Simulation summary

cubic diamond (C), antimony at a substitutional site, neutral, 1 unpaired electron | PBEsol (remark: rough, as its electronic state depends on the k-points) | radial distance R of the 4 nearest C atoms from Sb: 1.89 Å